Simulation summary

Zr2TaN3 (C2/m) by r2SCAN (remark: doubtful: two programs disagree under PBEsol) -> lattice constant b 9.574 Å
Ba2CaO3 (Immm) by HSE06 (remark: doubtful: two programs disagree under PBEsol) -> lattice constant b 5.314 Å
PNO2F6 (C2/m), under 1 GPa pressure by HSE06+D3 -> lattice constant b 5.607 Å, lattice constant c 4.839 Å, density 2.728 g/cm³, mean distance to the nearest neighbour 1.464 Å
F (Cmce), under 3 GPa pressure by HSE06+D3 (remark: doubtful: two programs disagree under rVV10) -> lattice constant b 3.260 Å, change in volume -20.44 %